[DFT-r2SCAN] NaCl-type YbS, (1 0 0) slab, YbS-terminated, with YbS beneath: tensile surface stress averaged over directions = 0.9 N/m
[DFT-r2SCAN] CoSc7Cl12 in R-3, #148, (31-42) slab, Sc-terminated, with CoSc5Cl12 beneath: tensile surface stress averaged over directions = 0.6 N/m
[DFT-r2SCAN] AgAlSeS in Cc, #9, (0 1 0) slab, AgSe-terminated, with Al beneath: tensile surface stress averaged over directions = 0.5 N/m
[DFT-r2SCAN] Ba2YAg5S6 in C2/m, #12, (1 0 -1) slab, Ag-terminated, with Ag beneath: tensile surface stress averaged over directions = -0.5 N/m
[DFT-r2SCAN] CaMgAg in Pnma, #62, (1 0 1) slab, CaAg-terminated, with Ca beneath: tensile surface stress averaged over directions = 0.6 N/m
[r2SCAN+U+rVV10] CdI2-type TiCl2, (11-21) slab, Cl-terminated, with Ti beneath: tensile surface stress averaged over directions = 0.0 N/m
[DFT-r2SCAN] BaTiO3 in P6_3/mmc, #194, (10-10) slab, terminated by half a layer of Ba2O2, with 2 O beneath: tensile surface stress averaged over directions = -0.5 N/m
[r2SCAN+rVV10] Ba3SrCa2Te6 in C2/m, #12, (1 0 0) slab, Te-terminated, with BaCaTe beneath: tensile surface stress averaged over directions = 0.7 N/m
[DFT-r2SCAN] Ni2In-type MnPtGa, (10-10) slab, terminated by half a layer of Mn, with PtGa beneath: tensile surface stress averaged over directions = 1.5 N/m
[DFT-r2SCAN] NiRhP in P4/nmm, #129, (1 1 1) slab, P-terminated, with Rh beneath: tensile surface stress averaged over directions = 2.7 N/m
[DFT-r2SCAN] Sr3Pd2Ag2Ge4 in Immm, (114) surface, ending in Ge over Ge and SrAg: tensile surface stress averaged over directions = 0.2 N/m
[DFT-r2SCAN] K2SrIn7 in Cmcm, #63, (1 0 0) slab, K2SrIn7-terminated, with K2SrIn7 beneath: tensile surface stress averaged over directions = 0.9 N/m
[DFT-r2SCAN] YAu2GaAl in P4/nmm, #129, (0 0 1) slab, terminated by half a layer of Au, with Ga beneath: tensile surface stress averaged over directions = 1.2 N/m
[DFT-r2SCAN] YbCuPb in P6_3/mmc, #194, (10-10) slab, CuPb-terminated, with 2 Yb beneath: tensile surface stress averaged over directions = 1.7 N/m
[DFT-r2SCAN] Ca2Ir2In in Immm, #71, (0 1 1) slab, terminated by half a layer of In, with CaIr beneath: tensile surface stress averaged over directions = 0.7 N/m
[DFT-r2SCAN] Dy2CoGe2 in C2/m, #12, (2 0 -1) slab, Dy-terminated, with DyGe beneath: tensile surface stress averaged over directions = 1.2 N/m
[r2SCAN+rVV10] Ba2BiSb2 in Immm, #71, (0 1 1) slab, Sb-terminated, with Ba beneath: tensile surface stress averaged over directions = 0.6 N/m
[DFT-r2SCAN] Zr6CoGa2 in P-62m, #189, (10-10) slab, Zr-terminated, with Ga beneath: tensile surface stress averaged over directions = 1.4 N/m
[DFT-r2SCAN] CsN3O4 in Pca2_1, #29, (1 0 0) slab, O-terminated, with Cs and N beneath: tensile surface stress averaged over directions = 0.0 N/m
[r2SCAN+rVV10] ScAs3S6 in P21/m, (10-1) surface, ending in As over S and S: tensile surface stress averaged over directions = 0.6 N/m
[DFT-r2SCAN] FeNi5 in Cmmm, #65, (1 3 1) slab, FeNi5-terminated, with FeNi5 beneath: tensile surface stress averaged over directions = 2.3 N/m
[DFT-r2SCAN] Ca4InO5 in I4/m, #87, (1 0 0) slab, terminated by half a layer of InO, with CaO beneath: tensile surface stress averaged over directions = 1.3 N/m
[DFT-r2SCAN] TiCuSi2 in P4/nmm, (112) surface, ending in Si over Ti: tensile surface stress averaged over directions = 2.1 N/m
[DFT-r2SCAN] Sc4AsS3 in I4/mmm, #139, (1 0 1) slab, terminated by half a layer of ScS, with ScS and ScAs beneath: tensile surface stress averaged over directions = 1.1 N/m
[DFT-r2SCAN] SrGa2S4 in Cccm, #66, (0 1 1) slab, terminated by 2 S, with Ga beneath: tensile surface stress averaged over directions = 0.8 N/m
[DFT-r2SCAN] MoP2 in Cmc21, (100) surface, ending in half a plane of MoP2 over MoP2: tensile surface stress averaged over directions = 1.6 N/m
[r2SCAN+rVV10] SnS in P212121, (100) surface, ending in Sn over Sn and S: tensile surface stress averaged over directions = 0.0 N/m
[r2SCAN+rVV10] AgAl5Se8 in P-42m, (001) surface, ending in half a plane of Ag over 2 Se: tensile surface stress averaged over directions = 0.0 N/m
[DFT-r2SCAN] Pd5SnAs in P4/mmm, (001) surface, ending in half a plane of As over 2 Pd: tensile surface stress averaged over directions = 1.5 N/m
[DFT-r2SCAN] LaPdAl4 in Cmcm, #63, (0 0 1) slab, terminated by half a layer of Al, with Al and LaPdAl beneath: tensile surface stress averaged over directions = 0.8 N/m
[DFT-r2SCAN] BeAs2 in C2/c, #15, (1 1 0) slab, terminated by 2 As, with BeAs beneath: tensile surface stress averaged over directions = 0.4 N/m
[DFT-r2SCAN] SrMgAu2Ga2 in P-3m1, #164, (10-11) slab, terminated by half a layer of Mg, with Au beneath: tensile surface stress averaged over directions = 0.6 N/m